Simulation summary

- Y₂Si₃ (Fdd2, No. 43): PET-OMAD-S (machine-learned potential) E_form -0.72 eV atom⁻¹
- Al₆SbAs₅ (Cm, No. 8): r2SCAN+SOC (remark: doubtful: it includes the strain energy of another functional's geometry) E_form -0.28 eV atom⁻¹
- Cd₆Zn₂SSe₇ (P3m1, No. 156): hybrid DFT (HSE06) E_form -0.78 eV atom⁻¹
- BaSrSb (P4/nmm): DFT (r2SCAN) E_form -0.98 eV atom⁻¹